Relaxed structures from a DFT study of the Ga vacancy at the As core of the Frank partial of vacancy type in GaAs (F-43m)

They can include metastable forms and reference structures, such as a clean host or a free molecule. Learned potentials proposed many of the starting structures, and made any amorphous part.

The defect in the dipole's cell (As308Ga307, charge +1, net moment 1.2 μB), relaxed in r2SCAN:
615
Lattice="21.3215 -21.2769 -1.8854 20.0624 21.2769 1.9412 0 0 16.0337" pbc="T T T"
Ga 10.259 -3.594 -0.053
Ga 26.291 -11.055 0.032
As 26.288 -8.594 0.036
Ga 21.698 -7.756 0.048
Ga 28.536 -7.629 0.011
As 33.069 -7.466 0.041
Ga 7.857 -6.636 0.038
As 21.704 -5.31 0.042
As 28.506 -5.218 0.023
Ga 24.007 -4.549 0.037
As 7.898 -4.174 0.025
Ga 30.551 -3.894 0.037
Ga 3.335 -2.966 0.027
As 24.106 -2.114 0.03
Ga 29.543 -1.703 0.035
Ga 26.369 -1.227 0.018
As 3.471 -0.486 0.04
As 37.702 -0.355 0.048
As 19.094 -18.34 0.092
Ga 21.48 -17.582 0.095
As 21.582 -15.118 0.073
Ga 23.945 -14.348 0.059
Ga 16.945 -14.093 0.072
As 23.969 -11.882 0.052
As 16.995 -11.624 0.059
Ga 19.345 -10.946 0.06
Ga 12.431 -10.394 0.072
As 19.373 -8.495 0.052
As 12.441 -7.939 0.079
Ga 14.812 -7.382 0.052
Ga 35.269 -6.266 0.056
As 14.842 -4.951 0.05
Ga 17.19 -4.324 0.056
As 35.273 -3.738 0.053
Ga 37.631 -2.852 0.056
As 17.249 -1.906 0.073
Ga 19.566 -1.172 0.06
Ga 12.636 -0.551 0.064
As 12.559 1.812 0.776
Ga 9.55 7.503 1.792
Ga 7.44 3.519 1.895
As 7.414 6.13 1.94
As 9.552 9.986 1.885
Ga 11.683 11.315 1.922
Ga 27.483 -14.318 2.011
As 27.48 -11.809 2.039
Ga 29.689 -10.641 2.008
As 29.759 -8.174 2.034
Ga 25.147 -7.777 2.04
As 8.954 -7.563 2.049
Ga 31.887 -6.797 2.046
As 25.145 -5.324 2.041
As 11.312 -4.472 2.046
Ga 27.404 -4.398 2.027
As 31.883 -4.279 2.043
Ga 13.719 -4.091 2.044
As 4.482 -3.85 2.029
Ga 6.866 -3.185 2.034
Ga 34.051 -2.936 2.049
As 20.701 -2.023 2.049
As 27.727 -1.966 2.029
As 13.686 -1.69 2.022
Ga 23.009 -1.253 2.042
As 7.122 -0.695 2.02
As 34.063 -0.306 2.04
Ga 4.788 0.307 2.018
Ga 31.877 0.992 2.028
As 23.018 1.174 2.034
Ga 25.32 1.951 2.026
Ga 18.531 2.101 2.041
As 4.983 2.802 2.003
As 32.156 3.477 2.019
Ga 34.54 4.034 2.022
As 25.314 4.36 2.02
As 18.525 4.529 2.029
Ga 27.658 4.93 2.016
Ga 20.821 5.306 2.019
As 34.65 6.524 2.01
As 27.731 7.364 2.002
As 14.121 7.684 1.953
As 20.847 7.743 1.994
Ga 30.11 7.869 2.005
Ga 23.163 8.481 1.995
Ga 16.357 8.595 1.982
As 30.125 10.327 1.995
As 23.185 10.922 1.982
As 16.315 11.033 1.963
Ga 25.525 11.604 1.986
Ga 18.616 11.87 1.97
As 25.554 14.049 1.974
As 18.632 14.323 1.958
Ga 20.969 15.103 1.966
As 21.028 17.56 1.957
As 22.675 -18.408 2.098
Ga 17.928 -17.484 2.092
As 25.129 -15.156 2.063
As 18.058 -15.003 2.079
Ga 20.422 -14.276 2.075
As 20.475 -11.811 2.066
As 13.545 -11.33 2.066
Ga 22.814 -11.05 2.055
Ga 15.901 -10.715 2.069
As 22.835 -8.59 2.052
As 15.921 -8.265 2.064
Ga 18.27 -7.624 2.06
Ga 11.304 -6.955 2.053
As 18.296 -5.187 2.057
Ga 20.613 -4.459 2.053
Ga 16.075 -1.076 2.058
Ga 38.94 0.456 2.051
As 16.263 1.315 2.052
Ga 13.938 5.297 2.159
As 11.512 4.906 2.603
As 12.763 1.524 3.319
As 10.876 6.969 3.779
Ga 12.935 8.319 3.939
As 12.9 10.74 3.946
As 19.954 20.875 3.947
Ga 26.278 -11.055 4.042
As 26.281 -8.593 4.047
As 12.444 -7.929 4.035
Ga 28.512 -7.597 4.031
As 28.493 -5.197 4.04
Ga 30.55 -3.892 4.045
Ga 3.338 -2.962 4.023
As 17.256 -1.909 4.035
Ga 29.541 -1.703 4.018
Ga 19.571 -1.169 4.037
Ga 26.375 -1.236 4.049
As 3.478 -0.48 3.996
Ga 1.146 0.397 3.994
As 30.538 0.493 4.037
Ga 35.355 0.517 4.036
As 26.412 1.146 4.044
Ga 21.89 2.02 4.03
Ga 15.061 2.122 3.979
As 8.551 2.592 4.028
As 35.61 3.051 4.031
Ga 3.753 3.641 3.975
As 28.742 4.118 4.04
As 21.923 4.454 4.026
Ga 31.129 4.48 4.036
Ga 24.231 5.195 4.035
Ga 17.441 5.354 4.043
As 31.213 6.94 4.015
Ga 33.578 7.485 4.017
As 24.279 7.625 3.999
As 17.455 7.784 4.002
Ga 26.619 8.279 3.985
Ga 19.749 8.589 4.006
As 26.643 10.713 3.984
As 19.75 11.035 3.981
Ga 29.018 11.255 3.996
Ga 15.139 11.786 3.963
Ga 22.075 11.796 3.985
As 22.11 14.249 3.972
As 15.146 14.258 3.952
Ga 24.461 14.961 3.98
Ga 17.463 15.133 3.96
As 17.493 17.6 3.95
Ga 19.859 18.4 3.957
As 19.096 -18.34 4.098
Ga 21.484 -17.583 4.097
As 21.58 -15.119 4.081
Ga 23.941 -14.348 4.068
Ga 16.945 -14.097 4.084
As 23.961 -11.882 4.062
As 16.997 -11.628 4.078
Ga 19.348 -10.948 4.072
Ga 12.438 -10.385 4.055
As 19.376 -8.497 4.068
Ga 21.703 -7.76 4.061
As 33.067 -7.462 4.056
Ga 14.812 -7.367 4.068
Ga 7.854 -6.638 4.055
Ga 35.27 -6.261 4.065
As 21.709 -5.313 4.06
As 14.836 -4.931 4.06
Ga 24.014 -4.554 4.051
Ga 17.19 -4.327 4.059
As 7.89 -4.171 4.057
As 35.272 -3.735 4.054
Ga 37.629 -2.849 4.064
As 24.109 -2.119 4.053
Ga 12.682 -0.773 4.071
As 37.7 -0.353 4.053
Ga 8.218 0.097 4.119
As 19.597 1.262 4.053
As 15.173 4.511 4.084
Ga 10.258 -3.646 4.152
Ga 11.025 3.038 4.19
As 10.332 -1.223 4.771
Ga 28.623 1.827 4.799
Ga 9.53 7.376 5.832
As 7.345 6.151 5.91
As 9.583 9.905 5.858
Ga 11.68 11.319 5.944
As 27.483 -11.809 6.046
Ga 29.702 -10.662 5.982
As 29.766 -8.188 6.02
As 4.458 -3.85 6.035
As 13.868 -1.589 6.039
As 34.124 -0.336 6.049
Ga 4.649 0.337 6.019
Ga 31.936 0.87 6.039
As 22.952 1.167 6.043
As 16.141 1.367 6.042
Ga 25.232 1.911 6.034
Ga 18.455 2.114 6.037
As 4.945 2.819 5.99
As 32.153 3.413 6.029
Ga 7.371 3.602 5.995
Ga 34.525 4.025 6.034
As 25.35 4.342 6.022
Ga 27.68 5.062 6.02
Ga 20.832 5.301 6.035
As 34.649 6.516 6.025
As 14.007 7.525 5.973
As 27.716 7.461 6.01
As 20.874 7.74 6.004
Ga 30.113 7.886 6.012
Ga 16.268 8.518 5.998
Ga 23.183 8.486 6.004
As 30.132 10.341 6.003
As 23.192 10.925 5.991
As 16.284 10.981 5.972
Ga 25.536 11.588 5.995
Ga 18.593 11.845 5.981
As 25.558 14.038 5.987
As 18.621 14.306 5.967
Ga 20.962 15.095 5.972
As 21.029 17.557 5.961
As 22.671 -18.407 6.106
Ga 17.929 -17.485 6.099
As 25.128 -15.152 6.077
As 18.061 -15.004 6.09
Ga 20.425 -14.276 6.087
Ga 27.482 -14.315 6.055
As 20.478 -11.812 6.078
As 13.535 -11.304 6.075
Ga 22.817 -11.051 6.071
Ga 15.895 -10.706 6.082
As 22.84 -8.591 6.066
As 15.91 -8.252 6.082
Ga 25.152 -7.779 6.058
As 8.97 -7.572 6.056
Ga 18.263 -7.62 6.072
Ga 11.354 -7.083 6.066
Ga 31.884 -6.786 6.054
As 25.15 -5.326 6.058
As 18.281 -5.184 6.071
As 11.403 -4.656 6.065
Ga 20.6 -4.458 6.061
Ga 27.41 -4.401 6.056
As 31.881 -4.268 6.054
Ga 13.745 -4.024 6.065
Ga 6.823 -3.168 6.054
Ga 34.066 -2.949 6.059
As 20.657 -2.023 6.061
As 27.749 -1.969 6.052
Ga 22.974 -1.261 6.052
Ga 16.215 -1.038 6.05
As 6.908 -0.638 6.07
Ga 38.948 0.455 6.058
As 18.534 4.54 6.057
Ga 13.999 5.08 6.123
As 12.021 3.541 6.457
As 10.358 -1.19 7.295
Ga 28.622 1.829 7.272
Ga 12.681 -0.513 7.886
Ga 8.316 0.202 7.949
As 10.677 6.915 7.885
As 7.905 -4.168 8.037
Ga 10.266 -3.611 7.965
Ga 3.341 -2.958 8.04
Ga 26.367 -1.229 8.039
As 3.48 -0.474 8.047
Ga 1.144 0.396 8.029
As 30.536 0.493 8.039
As 26.408 1.153 8.03
As 19.58 1.266 8.04
As 35.612 3.047 8.038
Ga 3.744 3.648 7.988
As 28.739 4.126 8.01
As 21.941 4.452 8.034
Ga 31.128 4.483 8.017
Ga 24.244 5.194 8.011
As 31.214 6.944 8.016
Ga 33.575 7.503 8.023
As 24.281 7.624 8.014
As 17.473 7.802 7.995
Ga 12.841 8.206 7.966
Ga 26.62 8.277 8.032
Ga 19.767 8.599 7.999
As 12.873 10.665 7.952
As 26.642 10.71 8.01
As 19.757 11.041 7.986
Ga 29.015 11.251 8.007
Ga 15.111 11.758 7.968
Ga 22.08 11.8 7.992
As 15.136 14.243 7.959
As 22.108 14.251 7.98
Ga 24.457 14.96 7.983
Ga 17.457 15.127 7.967
As 17.493 17.598 7.957
Ga 19.866 18.402 7.963
As 19.977 20.879 7.952
As 19.094 -18.341 8.105
Ga 21.48 -17.58 8.107
As 21.585 -15.118 8.093
Ga 23.948 -14.346 8.09
Ga 16.947 -14.093 8.092
As 23.972 -11.882 8.075
As 16.998 -11.624 8.085
Ga 26.295 -11.059 8.066
Ga 19.348 -10.945 8.081
Ga 12.434 -10.387 8.091
As 26.293 -8.599 8.062
As 19.374 -8.494 8.076
As 12.441 -7.928 8.1
Ga 21.7 -7.757 8.069
Ga 28.544 -7.641 8.052
As 33.064 -7.462 8.062
Ga 14.801 -7.335 8.085
Ga 7.863 -6.636 8.053
Ga 35.268 -6.266 8.077
As 21.704 -5.31 8.066
As 28.513 -5.227 8.055
As 14.818 -4.885 8.094
Ga 24.007 -4.55 8.058
Ga 17.181 -4.31 8.073
Ga 30.553 -3.894 8.064
As 35.272 -3.739 8.07
Ga 37.629 -2.853 8.073
As 24.103 -2.114 8.053
As 17.228 -1.89 8.094
Ga 29.541 -1.705 8.058
Ga 19.553 -1.165 8.076
As 37.7 -0.356 8.064
Ga 35.355 0.515 8.062
Ga 21.879 2.019 8.05
Ga 15.05 2.142 8.088
As 8.545 2.838 8.053
As 15.192 4.537 8.146
Ga 17.455 5.381 8.075
Ga 10.601 4.448 8.235
As 12.643 1.901 8.271
Ga 9.445 7.574 9.861
As 9.523 10.029 9.919
Ga 27.405 -4.397 10.049
As 4.493 -3.836 10.043
Ga 6.881 -3.171 10.041
As 27.726 -1.965 10.049
As 7.154 -0.658 10.023
Ga 4.788 0.308 10.028
Ga 31.878 0.992 10.045
As 16.228 1.34 10.046
Ga 25.308 1.954 10.044
As 4.914 2.811 10.016
As 32.156 3.477 10.036
Ga 7.292 3.613 10.02
Ga 34.541 4.035 10.039
As 25.311 4.362 10.038
Ga 27.656 4.932 10.034
Ga 20.861 5.311 10.04
As 7.337 6.182 9.973
As 34.652 6.524 10.028
As 27.733 7.366 10.02
As 14.095 7.646 9.965
As 20.862 7.749 10.015
Ga 30.112 7.871 10.023
Ga 23.174 8.487 10.015
Ga 16.344 8.583 9.992
As 30.129 10.33 10.013
As 23.193 10.929 10
As 16.305 11.025 9.977
Ga 11.682 11.322 9.95
Ga 25.532 11.61 10.003
Ga 18.612 11.867 9.986
As 25.561 14.056 9.991
As 18.631 14.322 9.975
Ga 20.971 15.105 9.982
As 21.033 17.563 9.973
As 22.655 -18.411 10.116
Ga 17.932 -17.487 10.109
As 25.128 -15.158 10.101
As 18.061 -15.007 10.097
Ga 20.425 -14.279 10.097
Ga 27.485 -14.321 10.111
As 20.478 -11.814 10.085
As 27.483 -11.815 10.084
As 13.546 -11.325 10.084
Ga 22.816 -11.052 10.08
Ga 15.897 -10.699 10.086
Ga 29.709 -10.684 10.094
As 22.838 -8.592 10.072
As 15.915 -8.241 10.083
As 29.77 -8.204 10.08
Ga 25.149 -7.779 10.064
Ga 18.266 -7.61 10.078
As 8.965 -7.55 10.065
Ga 11.314 -6.929 10.073
Ga 31.889 -6.806 10.076
As 25.146 -5.326 10.06
As 18.284 -5.171 10.078
Ga 20.603 -4.45 10.07
As 11.314 -4.435 10.075
As 31.886 -4.286 10.066
Ga 13.689 -3.92 10.068
Ga 34.052 -2.938 10.069
As 20.683 -2.013 10.069
As 13.605 -1.464 10.066
Ga 22.995 -1.248 10.059
Ga 16.044 -1.046 10.076
As 34.064 -0.308 10.058
Ga 38.938 0.455 10.064
As 23.001 1.18 10.054
Ga 18.512 2.108 10.052
As 18.575 4.535 10.056
Ga 14.036 5.251 10.168
As 11.575 4.774 10.566
As 10.842 6.881 11.726
Ga 3.334 -2.969 12.038
Ga 29.541 -1.702 12.037
As 3.47 -0.488 12.003
Ga 1.14 0.392 12.004
As 12.765 1.758 12.002
Ga 15.159 2.168 12.039
As 35.613 3.049 12.047
Ga 3.719 3.643 12.02
As 31.215 6.942 12.032
Ga 33.58 7.489 12.034
As 24.283 7.627 12.019
As 17.459 7.803 12.015
Ga 12.903 8.267 11.958
Ga 26.623 8.285 12.003
Ga 19.754 8.603 12.019
As 12.891 10.702 11.959
As 26.65 10.72 12.001
As 19.755 11.045 11.996
Ga 29.025 11.265 12.013
Ga 15.127 11.767 11.982
Ga 22.081 11.804 12.001
As 15.142 14.245 11.967
As 22.116 14.257 11.989
Ga 24.47 14.97 11.996
Ga 17.459 15.126 11.977
As 17.491 17.595 11.966
Ga 19.858 18.397 11.971
As 19.951 20.874 11.958
As 19.096 -18.343 12.118
Ga 21.482 -17.586 12.126
As 21.582 -15.123 12.105
Ga 23.944 -14.354 12.107
Ga 16.944 -14.099 12.097
As 23.962 -11.887 12.087
As 16.997 -11.629 12.086
Ga 26.279 -11.057 12.08
Ga 19.346 -10.947 12.087
Ga 12.44 -10.375 12.071
As 26.28 -8.594 12.071
As 19.374 -8.494 12.08
As 12.443 -7.916 12.052
Ga 21.7 -7.757 12.075
Ga 28.512 -7.599 12.06
As 33.075 -7.487 12.074
Ga 14.799 -7.313 12.073
Ga 7.857 -6.632 12.069
Ga 35.27 -6.271 12.083
As 21.706 -5.31 12.071
As 28.495 -5.198 12.058
As 14.807 -4.858 12.067
Ga 24.009 -4.55 12.064
Ga 17.173 -4.3 12.078
As 7.893 -4.164 12.071
Ga 30.551 -3.892 12.064
As 35.274 -3.742 12.07
Ga 37.63 -2.852 12.081
As 24.103 -2.115 12.065
As 17.221 -1.879 12.062
Ga 19.546 -1.155 12.057
Ga 26.368 -1.231 12.062
As 37.701 -0.355 12.069
As 30.538 0.494 12.054
Ga 35.355 0.516 12.053
As 26.409 1.15 12.057
As 19.559 1.275 12.083
Ga 21.864 2.023 12.051
As 8.375 2.593 12.058
As 28.742 4.12 12.057
As 15.249 4.546 12.114
As 21.927 4.457 12.059
Ga 31.13 4.482 12.053
Ga 24.234 5.197 12.06
Ga 17.499 5.383 12.06
Ga 10.256 -3.616 12.186
Ga 8.211 0.071 12.163
Ga 10.722 3.248 12.231
Ga 12.68 -0.633 12.269
As 10.33 -1.205 12.841
Ga 28.623 1.828 12.812
As 9.64 9.78 13.911
Ga 29.728 -10.698 13.996
As 29.774 -8.213 14.03
Ga 4.625 0.314 14.036
Ga 25.229 1.913 14.047
As 4.897 2.793 14.016
As 32.154 3.413 14.045
Ga 34.526 4.025 14.05
As 25.351 4.343 14.045
Ga 27.681 5.065 14.039
As 7.382 6.074 13.97
As 34.649 6.515 14.04
Ga 9.658 7.159 13.983
As 13.974 7.464 13.981
As 27.718 7.464 14.027
As 20.867 7.74 14.02
Ga 30.115 7.892 14.029
Ga 16.227 8.488 14.005
Ga 23.179 8.486 14.021
As 30.135 10.347 14.02
As 23.192 10.926 14.007
As 16.274 10.96 13.987
Ga 11.684 11.281 13.97
Ga 25.536 11.591 14.011
Ga 18.583 11.834 13.996
As 25.56 14.041 14.003
As 18.616 14.298 13.983
Ga 20.958 15.09 13.989
As 21.025 17.552 13.976
As 22.672 -18.411 14.136
Ga 17.929 -17.487 14.118
As 25.15 -15.165 14.103
As 18.057 -15.006 14.104
Ga 20.419 -14.278 14.103
Ga 27.524 -14.341 14.091
As 20.474 -11.813 14.092
As 27.496 -11.827 14.066
As 13.535 -11.304 14.088
Ga 22.811 -11.049 14.086
Ga 15.894 -10.706 14.083
As 22.835 -8.59 14.08
As 15.909 -8.252 14.069
Ga 25.145 -7.773 14.071
As 8.967 -7.569 14.073
Ga 18.261 -7.617 14.081
Ga 11.351 -7.077 14.086
Ga 31.885 -6.799 14.065
As 25.146 -5.321 14.069
As 18.279 -5.18 14.076
As 11.398 -4.651 14.088
Ga 20.597 -4.455 14.072
Ga 27.404 -4.39 14.063
As 31.885 -4.277 14.067
Ga 13.735 -4.002 14.111
As 4.441 -3.868 14.053
Ga 6.803 -3.195 14.067
Ga 34.066 -2.953 14.074
As 20.654 -2.02 14.068
As 27.747 -1.961 14.059
Ga 22.971 -1.259 14.064
Ga 16.193 -1.021 14.099
As 6.865 -0.692 14.072
As 34.125 -0.338 14.066
Ga 38.949 0.452 14.074
Ga 31.937 0.871 14.055
As 22.948 1.169 14.055
As 16.11 1.383 14.149
Ga 18.43 2.115 14.096
As 12.187 3.053 14.126
As 18.519 4.543 14.098
Ga 13.869 4.974 14.068
Ga 20.82 5.3 14.066
As 13.846 -1.569 14.183
Ga 7.323 3.504 14.152
Ga 28.622 1.83 15.284
As 10.307 -1.168 15.367
Ga 8.18 0.229 15.964
Ga 1.144 0.393 16.05
As 26.41 1.153 16.041
As 8.69 2.66 16.005
Ga 3.752 3.63 16.033
As 28.741 4.125 16.026
Ga 31.13 4.483 16.032
Ga 24.238 5.194 16.032
As 10.923 6.631 16.016
As 31.214 6.944 16.032
Ga 33.575 7.503 16.037
As 24.277 7.624 16.03
As 17.443 7.782 16.007
Ga 12.823 8.197 15.988
Ga 26.617 8.277 16.048
Ga 19.74 8.582 16.01
As 12.895 10.658 15.969
As 26.64 10.71 16.027
As 19.744 11.027 16.001
Ga 29.013 11.254 16.024
Ga 15.117 11.757 15.985
Ga 22.068 11.788 16.007
As 15.141 14.241 15.975
As 22.098 14.239 15.996
Ga 24.445 14.947 16.001
Ga 17.458 15.127 15.983
As 17.494 17.598 15.973
Ga 19.866 18.4 15.98
As 19.979 20.877 15.97
As 30.535 0.495 16.054
Ga 35.356 0.514 16.078
As 19.596 1.258 16.066
Ga 21.889 2.017 16.069
As 35.612 3.047 16.055
As 21.934 4.451 16.06
Ga 17.348 5.355 16.089
Ga 14.948 2.12 16.224
As 15.059 4.526 16.158
